| Compound | Space group | System | Theory | Remark | Si–Zn bond-stretching force constant (closest Zn atom among the neighbours of Si and of its original site) [eV/Å²] |
|---|---|---|---|---|---|
| ZnInGaO4 | R3m | Si on O's site, ordered model, (1 Zn + 3 In)-coordinated O site, charge +4, Si relaxed off the site, like an interstitial beside a vacancy | DFT-PBEsol | its small supercell probably lowers the symmetry; rough, as an atom is too loosely held to be harmonic | 1.0 |